Simulation summary

When hexagonal scandium tin silicide (Sc$_{3}$Sn$_{2}$Si$_{3}$) in P$\bar{6}$2m is calculated with MS2 (remark: doubtful: it includes the strain energy of another functional's geometry), the energy of mixing from Sc3Si5 and Sc3Sn5 in the P-62m structure is 106.3 meV/atom.